Calculated properties

Crystal	Symmetry	Case	Functional	Remark	Result
RuAl	Pm-3m	antisite disorder, long-range order parameter 0.75, where 1 is ordered and 0 random, begun with parallel moments	PBEsol	-	root-mean-square displacement of atoms from their ideal lattice positions 0.13 Å; largest principal strain against the equal-volume perfect lattice in any cell, good to 2 points 0.4 %
aqueous [Sr(NO3)(OH)(H2O)6]	-	distorted dodecahedral, singlet, ligand bound by 1 O; ligand, in any protonation state: nitrate	B3LYP-D4/C-PCM with no outer waters	-	Sr–O(ligand) bond length 2.574 Å; shortest Sr–OH2 bond length 2.558 Å; longest Sr–water bond distance 2.648 Å; Sr–O$_{OH}$ distance 3.052 Å
HfO2	Pca21	Mg on Hf's site next to Si on Hf's site, charge -1, spin 1/2, about C1 symmetry, nucleus: Hf with 7 O at 2.03 to 2.44 Å, 2.44 Å from the atom with the most spin	r2SCAN on HSE06 geometries	this charge is never the stable one; the electron may be partly the host's own; the isotropic part lacks core polarization	isotropic hyperfine coupling constant of ¹⁷⁷Hf -5.27 MHz; dipolar ¹⁷⁷Hf hyperfine coupling constant T (A∥ = a$_{iso}$ + 2T) -0.14 MHz
amorphous Ga-Zn-O with Ga:Zn = 1:1	-	O atom (neighbours Ga at 1.90 Å (which has 4 O), Zn at 1.95 Å (5 O), Zn at 1.96 Å (4 O); 2.51 Å from the defect) at interstitial H (charge -1; as H on metal; nearest metals Zn at 1.6 Å, Ga at 1.8 Å, Zn at 2.4 Å, Ga at 3.0 Å and Zn at 3.1 Å)	LAK on r2SCAN geometries	such values missed their lab check; a learned potential made the glass; usually not the lowest form at this charge	¹⁷O NMR quadrupolar coupling parameter C_Q 4.10 MHz; EFG tensor asymmetry 0.22
reaction Co(tmeda)Cl2* → Co(tmeda)Cl* + Cl* on Co/Si-terminated CoSi(100) precovered with 10.2 H per nm²	-	1.56 nm² cell, tmeda: tetramethylethylenediamine	RPBE//rev-vdW-DF2	the reactant is unbound in this method, so this means little; the top lies below the separated reactants or products	energy barrier for the surface reaction from the adsorbed initial state -0.67 eV
bare (111)-oriented copper surface	-	C atom (bonded to 3 H and C; one of 2 alike) of intact adsorbed ZnEt2, θ = 0.67 nm⁻²	r2SCAN ΔSCF on r2SCAN+rVV10 geometries	its lab check passed, but had no case like this; at best metastable, as a reacted form is lower	C 1s binding energy (referenced to the Fermi level, calibrated to one measured line) 284.08 eV
non-crystalline Ta$_3$N$_5$	-	reaction Ta-N + HCl → Ta-Cl + H-N of one molecule with one Ta-N bond, single reaction site picked for a low TS: breaking bond 1.92 Å, first shell of attacked Ta 5 N, first shell of leaving N 3 Ta, angles to the bond at leaving atom 104° and 141°	PBE0-D3(BJ) on r2SCAN+rVV10 geometries	a learned potential made the glass	calculated Γ-point band gap of the cell before the molecule is introduced 2.97 eV
F diffusion along the Cu(111)/N-terminated TiN(111) coincidence interface	-	coincidence-site match of 4:3 surface cells, θ = 30°, TiN strain -2.4%, -2.4%	r2SCAN	this method missed its lab check; an idealized interface	relative energy of substitutional F, referenced to the most stable F state there 0.00 eV; energy of the F_Cu–V_Cu pair relative to the most stable F state there 0.08 eV
bare (111)-oriented iridium surface	-	Cl atom (bonded to 3 Ir of the surface) of the adsorbed product of the step WCl5 → WCl4* + Cl*, θ = 0.98 nm⁻²	PBEsol ΔSCF on r2SCAN+rVV10 geometries	its lab check passed, but had no case like this; the product may have lower forms	Cl 2p3/2 binding energy (referenced to the Fermi level, calibrated to one measured line) 198.80 eV
OH-terminated α-cristobalite SiO$_2$(101) with 4.9 OH nm⁻² as single silanols	-	reaction O-Si(SiCl3)Cl2* + H2O + NH3 → O-Si(SiCl3)Cl(OH)* + NH3·HCl (co-reactant's ligand exchange; following O-H* + Si2Cl6 → O-Si(SiCl3)Cl2* + HCl; the grafted Si is bonded to one O of the surface; SiCl3 = trichlorosilyl), simulation cell of area 1.63 nm²	HSE06-D3(BJ)//r2SCAN+rVV10	-	calculated pre-reaction bandgap of the thin slab with surface states included 6.80 eV; vacuum-referenced highest occupied level of the unreacted slab -8.32 eV; E$_{LUMO}$ − E$_{vac}$ of the slab before reaction -1.52 eV; calculated electronic gap of the thin slab model with its surface states in the TS structure 6.20 eV
amorphous oxide with a metal composition of In:Ga:Zn = 4:1:1	-	Ga atom (neighbours O at 1.82, 1.86 and 1.86 Å; H at 1.65 Å; nearest metal In at 3.14 Å; 1.65 Å from the defect) at an O vacancy holding one H (charge +1; as H on metal; the missing O was bonded to 2 In, 1 Ga and 1 Zn; nearest metals Ga at 1.9 Å, In at 2.3 Å, Zn at 2.5 Å, In at 2.7 Å and In at 3.9 Å)	LAK on r2SCAN geometries	such values missed their lab check; a learned potential made the glass	⁷¹Ga quadrupolar coupling constant C_Q -11.4 MHz; EFG tensor asymmetry 0.67
4-cation-layer free-standing (001) slab of α-PbO$_2$-structured SnO$_2$ (Pbcn)	-	indices in the a, b, c = 4.7, 5.7, 5.2 Å setting, adsorbate-free	r2SCAN on r2SCAN+rVV10 geometries	not checked against measurements; it may have no barrier to the lower form; only metastable	absolute difference in E$_{vac}$ between the top and bottom surfaces 0.00 eV
single Sc-for-Si substitution 3.1 Å beneath the terminating Ni layer of δ-Ni$_2$Si(100)	-	b < a < c setting	rev-vdW-DF2	run without spin, though it may be magnetic; metastable, as a structure with a displaced host atom lies lower	h_Sc above the clean-surface top atomic plane -2.92 Å; off-site displacement of Sc 0.15 Å; closest scandium–nickel contact distance 2.41 Å; partial charge on Sc from Bader analysis 1.31 e; maximum displacement of the host atoms 0.31 Å
W(110) (one adatom)	-	reaction W* + 4 CO(g) → W(CO)4(g) at the added W atom (originally bonded to 4 W), cell area 1.77 nm²	RPBE//r2SCAN+rVV10	not checked against measurements	overall reaction energy, normalized per atom removed -1.77 eV
gas-phase abstraction MoCp2Cl2 + SiH3 → MoCp2Cl + SiH3Cl	-	-	PBE0-D3(BJ) on a saddle from the learned potential OrbMol-v2	not checked against measurements; DFT didn't confirm this saddle	saddle-point electronic energy relative to the reactant asymptote on the doublet potential energy surface 10.5 kJ/mol
α-gallium mononitride	-	substitutional Al impurity at the Ga site paired with a vacant N site, M$_{tot}$ = 0 μ_B at q = +3, M$_{tot}$ = 1 μ_B at q = +2	DD-r2SCAN	one charge is never the lowest (negative U); the pair isn't bound at some charges; from an extrapolated curve; such barriers missed their lab check, and real ones can be far lower	classical e⁻ capture barrier (CCD curve crossing, q$_{initial}$ = +3) 1.15 eV